Computed values

Calculations on SnRhCa in P4/nmm with r2SCAN yield a volume of 23 Å³ per atom.
Calculations on SnGa2Mg3 in P4/mmm with r2SCAN yield a plasma frequency of 9.50 eV, a rms Fermi velocity of 14.0 ×10⁵ m/s, a resistivity times mean free path of 7.95 ×10⁻¹⁶ Ω m², a lowest plasma frequency of 8.23 eV, a highest plasma frequency of 10.08 eV and a resistivity times mean free path along best axis of 7.32 ×10⁻¹⁶ Ω m².
With r2SCAN + spin-orbit coupling, we obtain for Cs2PoBr6 in Fm-3m a valence spin splitting of 0.00 meV, a valence spin splitting coefficient α of 0.00 eV Å, a conduction spin splitting of 0.00 meV and a conduction spin splitting coefficient α of 0.00 eV Å.
Calculations on ordered Ta0.5Nb0.5Mo3 in Amm2 with r2SCAN yield a unscreened plasma energy of free electrons of 6.81 eV, a least unscreened plasma energy over polarisations of 6.31 eV, a lowest plasmon of 11.05 eV, a plasmonic quality −ε1/ε2 at 633 nm of 0.09, a sunlight absorbed by an opaque piece of 33 % and a daylight through a 10 nm film of 14 %.